[r²SCAN] Al4Ti2Hf in I4/mmm, no. 139: heat of formation = -0.44 eV/atom
[r²SCAN] SnAu2Ti in P4/mmm, no. 123: in-plane ρ0 × λ (⊥ c) = 13.90 10⁻¹⁶ Ω m², ρ × λ parallel to the c axis = 9.477 10⁻¹⁶ Ω m²
[HSE] Ga2InAlS4Se2 in P1, no. 1: V/N = 24.4 Å³ per atom
[PBEsol+U] Fe2As2O7 in C2/m: largest single-site spin moment (m_max) = 3.802 μ_B
[r²SCAN] NiMgO2 in Pmmm, no. 47, -4.5% [001] uniaxial strain: V/N = 8.9 Å³ per atom
[r²SCAN] CsRb2BiF6 in R3: theoretical E_gap = 5.30 eV
[rVV10] SnCaI4 in C2/m, no. 12: hole eff. mass (directional harmonic avg.) = 0.563 m0, VRH shear modulus G = 8.10 GPa, VRH-averaged elastic modulus E = 20.94 GPa, Poisson's ratio from the Hill-averaged bulk and shear moduli = 0.293
[LDA] BaP2O6 in P-31m: mean high-frequency relative permittivity = 3.272, isotropically averaged refractive index n(λ → ∞) = 1.809, Δn (ne − no) = 0.009 [expt.: BaP2O6 (amorphous): refractive index = 1.5899 (at 546.1 nm)]
[PET-OMAD-S (machine-learned potential)] V2MgS6 in C2/m, no. 12, biaxial ε∥ = +3%, (001) plane: strain energy = 7.992 meV atom⁻¹, average in-plane stress (tensile positive) = 1.588 GPa
[r²SCAN] Ga4As3Sb in Amm2, on the lattice of In4As3Sb: mean NN distance = 2.652 Å, average Ga-site bond length (4 nearest neighbors) = 2.697 Å
[r2SCAN+D3(BJ)-ATM] V2SnSrO8 in P-3m1, no. 164: mean high-frequency relative permittivity = 3.434, isotropically averaged refractive index n(λ → ∞) = 1.853, Δn (ne − no) = -0.064
[r²SCAN] anatase-type ZrO2: ΔE relative to P21/c = 48.03 meV atom⁻¹